DFT results

| crystal | case | method | d(W-N) to the leaving ligand in the reactant [Å] | total Wiberg-Mayer bond index to the leaving ligand | relaxed force constant of the breaking bond [N/m] | net Bader charge on the leaving group in the reactant [e] | De (frozen fragment geometries) [kJ mol⁻¹] |
|---|---|---|---|---|---|---|---|
| the gas-phase reaction W(CO)5(py) → W(CO)5 + pyridine | py: pyridine | PBE0-D3(BJ) | 2.276 | 0.34 | 130 | 0.06 | 171 |
| the gas-phase reaction WF5(NEtMe) → WF5 + NEtMe | - | PBE0-D3(BJ) | 1.917 | 1.11 | 440 | -0.22 | 420 |
| gas-phase reaction WOCl4(NH2Me) → WOCl4 + MeNH2 | - | PBE0-D3(BJ) | 2.428 | 0.26 | 82 | 0.10 | 132 |